Simulation summary

GaInSbN3 [I4mm, tetragonal] | PBE | atomic volume 13.6 Å3/atom
Zr3N [R-3c, rhombohedral], (0001) biaxial strain, ε = -2.25% | PBEsol | atomic volume 17.2 Å3/atom